Computed values

When YAgAl (P-62m, #189) is calculated with PET-MAD-S 1.6 (machine-learned potential), the single-crystal elastic constant C44 is 52.09 GPa, the Poisson's ratio (Voigt–Reuss–Hill average) is 0.275, the polycrystalline longitudinal elastic wave velocity vl is 4.697 km s⁻¹, the vt (polycrystal) is 2.618 km s⁻¹ and the Debye temperature (elastic) is 312.6 K.

When RbBeF3(001) (P212121, #19) (6.3 Å slab) is calculated with HSEsol (remark: doubtful: it includes the strain energy of another functional's geometry), the E_surf is 0.1 J m⁻².

When BaMnCoP2 (I-4m2, #119) is calculated with r²SCAN, the unit-cell edge length a is 3.802 Å, the unit cell dimension c is 12.41 Å, the D_calc is 5.798 g/cm^3, the average nearest-neighbor distance is 2.429 Å and the mean interatomic distance between cobalt and its 4 nearest neighbouring atoms is 2.198 Å.

When Co substituting for Fe in Fe2TlSe2 (I4/mmm) (1 in 10) is calculated with MACE-MPA-0 (machine-learned potential), the ΔE_sub is -0.1 eV.

When BaIn2Ga2(100) (I4/mmm, #139) (4.7 Å slab) is calculated with MS-B86bl (remark: doubtful: it includes the strain energy of another functional's geometry), the E_surf is 0.6 J m⁻².

When Hf substituting for Ti in Ti2WRu6Al3 (P-3m1) (1 in 6) is calculated with GGA-PBEsol, the electronic density of states near the Fermi level (within about 0.4 eV) is 0.508 states/eV per atom.

When Sr2CaIn2As4 (C2/m, #12) is calculated with GGA-PBEsol (remark: without LO-TO splitting), the highest-frequency Γ mode without LO–TO splitting is 221 cm^-1.

We ran r²SCAN on HfGaAl(001) (P4/nmm, #129) (7.0 Å slab) and found that its E_surf is 1.7 J m⁻².

When Fe3Pt4Ni2(100) (C2/m, #12) (15.7 Å slab) is calculated with r2SCAN+rVV10 (remark: doubtful: the result may have an error that comes from the set-up or the analysis), the largest on-site spin moment is 3.389 μB.

We ran MACE-MPA-0 (machine-learned potential) on Ir6CoGa5 (Immm, #71) and found that its bulk modulus B0 is 243 GPa.

We ran HSE06+D3(BJ) on neutral fluorine at an interstitial site (F(i)) in Nb2WMoSe8 (P-6m2, #187) (supercell size: 36 atoms) and found that its electronic density of states near the Fermi level (within about 0.4 eV) is 0.184 states/eV per atom.

When Sr6InAl(100) (I4/mmm, #139) (14.3 Å slab) is calculated with rMS-RPBEl, the workfunction is 2.6 eV.

We ran WC on the (001) facet of potassium dithiomolybdate (K2MoO2S2) (C2/c, #15) (12.3 Å slab) (remark: doubtful: it includes the strain energy of another functional's geometry) and found that its E_surf is 0.2 J m⁻².

We ran rev-vdW-DF2 on YZnPS (R-3m, #166) and found that its electron effective mass is 0.17 m_e.

When the (10-10) surface of Cu3Al (P63/mmc) (8.9 Å film) is calculated with EAM (force field), the E_surf is 1.3 J m⁻².

When Ga substituting for Fe in cubic BaFeO3 (Pm-3m) (1 in 7) is calculated with r2SCAN+rVV10 (remark: doubtful: it includes the strain energy of another functional's geometry), the ΔE_sub is -0.5 eV.

We ran WC on a tin substitutional on phosphorus (Sn(P)) in CaAuP (P63/mmc, #194) (1 of 8 replaced) (remark: doubtful) and found that its ΔE_sub is 1.2 eV.

When a titanium substitutional on arsenic (Ti(As)) in a sheet of InAsS3 (1 of 4 replaced) is calculated with HSE (remark: doubtful), the calculated largest Eg near the Fermi energy is 1.695 eV.

When SrInSnH (P3m1, #156) is calculated with r²SCAN, the single-crystal elastic constant C44 is 25.89 GPa, the Poisson's ratio (Voigt–Reuss–Hill average) is 0.217, the polycrystalline longitudinal elastic wave velocity vl is 3.750 km s⁻¹, the vt (polycrystal) is 2.255 km s⁻¹ and the Debye temperature (elastic) is 254.5 K.

We ran LDA on monoclinic sodium antimony disulfide(001) (11.3 Å slab) and found that its ionization potential (IP) is 5.0 eV.

We ran WC on ZrAlMoN3 (I4mm, #107) and found that its electronic density of states near the Fermi level (within about 0.4 eV) is 0.414 states/eV per atom.

When Ca2LaInSe4 (P2/m, #10) is calculated with r²SCAN, the unit-cell edge length a is 7.383 Å, the b-axis length is 4.319 Å, the unit cell dimension c is 7.580 Å, the D_calc is 4.710 g/cm^3, the average nearest-neighbor distance is 2.996 Å and the β angle of the conventional unit cell is 108.6 degrees.

We ran r²SCAN on Sr2NiCu(10-10) (P63/mmc, #194) (7.2 Å slab) and found that its E_surf is 0.8 J m⁻².

We ran GGA-PBEsol on a neutral molybdenum antisite on the cobalt site (Mo(Co)) (site 2 of 2) in MoCo6Al (P-6m2, #187) (24-atom supercell, referenced to the pure elements) and found that its formation energy is 0.7 eV.

When the neutral fluorine vacancy (V(F)) (site 1 of 2) in NbS2F2 (P-1, #2) (supercell size: 30 atoms) is calculated with r2SCAN+D3(BJ), the total spin moment per cell is 1 μB and the largest on-site spin moment is 0.532 μB.

We ran r²SCAN on Nb4V2CN5 (P3m1, #156) and found that its electronic density of states near the Fermi level (within about 0.4 eV) is 0.328 states/eV per atom.

We ran HSE on MgCuSb (P63mc, #186) (remark: doubtful: it includes the strain energy of another functional's geometry) and found that its formation energy per atom is -0.3 eV per atom.

We ran PET-MAD-S 1.6 (machine-learned potential) on TaNbMo10 (C2/m, #12) and found that its bulk modulus B0 is 172 GPa.

When an antimony substitutional on silicon (Sb(Si)) (next to 5 Si, 4 V and 1 W) in VW2MoSi8 (P4/mmm, #123) (1 of 32 replaced) is calculated with r²SCAN, the unit-cell edge length a is 3.202 Å, the unit cell dimension c is 15.67 Å, the doped-site bond distance d_avg, averaged over the 10 nearest neighbours is 2.673 Å and the relative change in volume per atom is 1.468 %.

When As substituting for Si in V5MnSi2 (P-4m2) (1 in 8) is calculated with LDA (remark: doubtful: the average over energy may be far from the value at the Fermi level itself, and can even change the other way), the electronic density of states near the Fermi level (within about 0.4 eV) is 0.784 states/eV per atom.

When Cs2NaTiBr6 (Fm-3m, #225) is calculated with PET-OMat-S (machine-learned potential), the G_VRH is 7.91 GPa, the E_Hill is 20.25 GPa, the single-crystal elastic constant C11 is 28.28 GPa, the single-crystal elastic constant C12 is 8.91 GPa, the single-crystal elastic constant C44 is 6.91 GPa and the Poisson's ratio (Voigt–Reuss–Hill average) is 0.280.

We ran GGA-PBEsol on a neutral Ni vacancy in Rb4NiO4 (C2/m) (36-atom cell) (remark: doubtful) and found that its electronic density of states near the Fermi level (within about 0.4 eV) is 0.620 states/eV per atom, its spin polarisation near the Fermi level is -31.49 % and its total spin moment per cell is 5.245 μB.